We ran optB86b-vdW on neutral H at an interstitial site (Hᵢ) in Co₆NbTi (Fm3̄m, No. 225) (32-atom host supercell) and found that its near-Fermi-level density of states (DOS, window half-width ≈ 0.4 eV) is 1.152 states/eV per atom.
When W3GaAl3Ge2 (C2) is calculated with PBEsol, the near-Fermi-level density of states (DOS, window half-width ≈ 0.4 eV) is 0.354 states/eV per atom.
When the Cu₄Ti(100) surface (Pnma, No. 62) (slab thickness = 6.7 Å) is calculated with r2SCAN+D3(BJ), the near-Fermi-level density of states (DOS, window half-width ≈ 0.4 eV) is 0.609 states/eV per atom.
We ran r2SCAN on Ag-site Pd (Pd_Ag) in AlAg₂Ba (P6₃/mmc, No. 194) (1 out of 16) and found that its near-Fermi-level density of states (DOS, window half-width ≈ 0.4 eV) is 0.515 states/eV per atom.
When Sn-site Ga (Ga_Sn) (site 2 of 2) in ordered Sn₀.₆Ge₀.₄Se₂ (P3̄m1, No. 164) (1 out of 9) is calculated with HSE06, the near-Fermi-level density of states (DOS, window half-width ≈ 0.4 eV) is 0.262 states/eV per atom.
We ran PBEsol on a neutral missing La atom (v_La) (next to 1 In and 5 Te) in InLa₅Te₄ (I4/m, No. 87) (30-atom host supercell) and found that its near-Fermi-level density of states (DOS, window half-width ≈ 0.4 eV) is 0.557 states/eV per atom.
We ran HSE06+D3(BJ) on S-site Cl (Cl_S) (site 2 of 7) in Sn₃TiS₇Te (P3m1, No. 156) (1 out of 21) and found that its near-Fermi-level density of states (DOS, window half-width ≈ 0.4 eV) is 0.286 states/eV per atom.
When a neutral Pd vacancy (site 3 of 3) in Sr2Pd4P3Sb (P-4m2) (30-atom cell) is calculated with r2SCAN+SOC, the near-Fermi-level density of states (DOS, window half-width ≈ 0.4 eV) is 0.458 states/eV per atom.
We ran optB88-vdW on Ga₃FeMg₂ (P6₃/mmc, No. 194) and found that its near-Fermi-level density of states (DOS, window half-width ≈ 0.4 eV) is 0.635 states/eV per atom, its spin polarization near the Fermi level is -30.98 % and its highest spin magnetic moment among all atomic sites is 1.241 μB.
When Cu-site Zn (Zn_Cu) in V₄Cu₃NaO₁₂ (Im3̄, No. 204) (1 out of 6) is calculated with PBEsol, the near-Fermi-level density of states (DOS, window half-width ≈ 0.4 eV) is 0.333 states/eV per atom.
We ran HSE06 on GaZn₃Ca (I4mm, No. 107) and found that its near-Fermi-level density of states (DOS, window half-width ≈ 0.4 eV) is 0.351 states/eV per atom.
We ran rVV10 on neutral O at an interstitial site (Oᵢ) in MnMo₆Te₆ (C2/m, No. 12) (26-atom host supercell) (remark: not the ground state) and found that its near-Fermi-level density of states (DOS, window half-width ≈ 0.4 eV) is 0.288 states/eV per atom, its spin polarization near the Fermi level is -33.88 %, its total spin magnetic moment of the cell is 9.512 μB and its highest spin magnetic moment among all atomic sites is 3.998 μB.